Simulation summary

We ran DFT-r2SCAN on C diffusion along the Σ3(111)[1-10] symmetric tilt GB in fcc Rh (remark: this method missed its lab check) and found that its energy of the segregated solute minus that at its most stable site in bulk Rh is 0.00 eV.